Simulation summary

α-cristobalite SiO2(101) with 4.9 single silanols per nm², etch step (*O)Si(OH)3 + H2O(g) + NH3(g) → *OH + NH3(g) + Si(OH)4(g) (H2O breaking the last Si-O back bond, with NH3 as the proton's relay; once the site has reacted with 2 H2O), 1.63 nm² cell / rev-vdW-DF2//r²SCAN+rVV10 (remark: r2SCAN+rVV10 missed its lab check on barriers) / E(TS) − E(adsorbed reactants): 1.08 eV / E<sub>TS</sub> (relative to separated reactants): -0.20 eV / activation barrier in the backward direction from an intermediate: 0.88 eV / overall energy barrier (largest increase from any state to a subsequent one, including desorption): 1.90 eV
H-terminated Si(100)-(2×1), one H per dimer atom, etch step Cl(g) → Cl (on its neighbour Si), with none of the surface's bonds parted (the first reaction of Cl• near the Si-Si back bond of (*Si)2SiCl2; once the site has reacted with 1 HCl), 1.18 nm² cell / HSE06-D3(BJ)//r²SCAN+rVV10 (remark: this method missed its lab check on barriers; a barrierless path may exist; a structure isn't fully relaxed; another bond may react more easily; its electronic state is in doubt; semilocal DFT tends to lower or remove radicals' barriers; the etchant has already bound at the start; the saddle may be that of another motion) / barrier height measured from the initial state of the reaction path: 0.24 eV
Si<sub>3</sub>N<sub>4</sub> in the amorphous state, reaction Si-N + NH3 → Si-NH2 + H-N of one molecule with one Si-N bond, at one 1.8 Å bond picked for a low transition state, with the attacked Si bonded to 4 N, and the leaving N to 3 Si at angles of 114° and 115° to the bond / rev-vdW-DF2 on r²SCAN+rVV10 geometries (remark: barely checked against measurements; a learned potential made the glass; other bonds change too; probably about 0.2 eV too low, to judge by coupled cluster on molecules; includes the molecule's move from another atom, where it may react more easily; the attacked bond doesn't fully break) / ΔE‡ relative to the molecule's lowest minimum beside the bond: 1.60 eV
hydroxylated HfO<sub>2</sub> (monoclinic) (001), 7.6 bridging OH/nm^2, reaction O-H* + SiMe3(NMe2) → O-SiMe3* + HNMe2 (first ligand exchange), 1.06 nm² cell / ωB97M-V//r²SCAN+rVV10 (remark: r2SCAN+rVV10 missed its lab check on barriers) / surface reaction barrier from the adsorbed reactant, E<sub>act</sub>: 0.67 eV / TS energy vs. separated reactants: -0.28 eV / ΔE‡_rev (adsorbed products): 1.27 eV / overall energy barrier including desorption (largest rise from any state to a later one): 0.67 eV
otherwise hydrogen-terminated Si(001) 2x1 surface, reaction Si3H8(g) → SiH(SiH3)2* + H* (dissociative adsorption) at the two atoms of one dimer (bare Ge and bare Ge), 2.36 nm² cell / HSE06-D3(BJ)//r²SCAN+rVV10 (remark: r2SCAN+rVV10 missed its lab check on barriers) / surface reaction barrier from the adsorbed reactant, E<sub>act</sub>: 0.49 eV / TS energy vs. separated reactants: -0.25 eV / reverse activation energy: 2.09 eV / overall barrier height, largest energy difference between any state and a later, higher one: 0.49 eV